## AlSiCN (space group P3m1)
HSE06 hybrid DFT results
calculated energy band gap: 4.4 eV

## BaSrPI (space group P21/m)
DD-RSH-CAM with spin-orbit coupling results
calculated energy band gap: 2.6 eV

## Na5ScO4 (space group Pmmn, #59)
HSE06 hybrid DFT results
calculated energy band gap: 4.2 eV

## Sr3Mg3P4 (space group Cmc21)
HSE06 hybrid DFT results
calculated energy band gap: 2.0 eV